Simulation summary

tetragonal Ti1 Zn1 Zr4 (P4/mmm) by r2SCAN -> nearest-neighbour Zr–Zn distance 2.91 angstrom, nearest-neighbour Zr–Ti distance 2.99 angstrom